Calculated properties

Formula  Case  Method  Remark  Gallium-71 quadrupolar coupling C_Q [MHz]
amorphous InGaZnO4  Ga atom (bonded to 4 O; 2.78 Å from the defect) at interstitial H (charge -1; as a hydroxyl; nearest metals Ga at 2.5 Å, Ga at 2.5 Å, Ga at 2.8 Å, Ga at 2.9 Å and In at 3.0 Å)  LAK on r2SCAN geometries  such values missed their lab check; a learned potential made the glass; metals trap two of the electrons, and in HSE06 such forms are almost never as stable as charge +1; includes a lasting rearrangement of the glass  16.6